{"formula": "Al₂CuCo₃(112̄0) surface", "sg": "P3m1", "case": "film 3.9 angstroms in thickness", "xc": "r2SCAN meta-GGA", "mean density of states in a window of roughly ±0.2 eV centred on E_F [states/eV per atom]": 0.597, "spin polarization near the Fermi level [%]": -18.75, "maximum spin magnetic moment on a single atom [μB]": 1.975}
{"formula": "Mo₄V(001) surface", "sg": "C2/m", "case": "film 5.3 angstroms in thickness", "xc": "GGA-PBEsol", "mean density of states in a window of roughly ±0.2 eV centred on E_F [states/eV per atom]": 0.996}
{"formula": "FeAs₄(001) surface", "sg": "C2/m", "case": "film 4.6 angstroms in thickness", "xc": "optPBE-vdW", "mean density of states in a window of roughly ±0.2 eV centred on E_F [states/eV per atom]": 0.479, "spin polarization near the Fermi level [%]": -37.97, "maximum spin magnetic moment on a single atom [μB]": 1.066}
{"formula": "Y2Pd2In", "sg": "P4/mbm", "case": "(100) surface, 15.3 Å film", "xc": "r2SCAN meta-GGA", "mean density of states in a window of roughly ±0.2 eV centred on E_F [states/eV per atom]": 0.567}
{"formula": "SrBiAs", "sg": "Cmcm", "case": "(001) surface, 10.8 Å film", "xc": "r2SCAN meta-GGA", "remark": "doubtful", "mean density of states in a window of roughly ±0.2 eV centred on E_F [states/eV per atom]": 0.556}
{"formula": "Zr3Ir2RhAl3", "sg": "P-62m", "case": "(10-10) surface, 12.2 Å film", "xc": "HSE06 hybrid DFT", "mean density of states in a window of roughly ±0.2 eV centred on E_F [states/eV per atom]": 0.557}
{"formula": "Ti2RhSi2", "sg": "P4/mbm", "case": "(100) surface, 12.2 Å film", "xc": "r2SCAN+SOC", "mean density of states in a window of roughly ±0.2 eV centred on E_F [states/eV per atom]": 0.527}
{"formula": "Hf₂CSe(112̄0) surface", "sg": "P6₃/mmc", "case": "film 8.5 angstroms in thickness", "xc": "r2SCAN meta-GGA", "mean density of states in a window of roughly ±0.2 eV centred on E_F [states/eV per atom]": 0.520}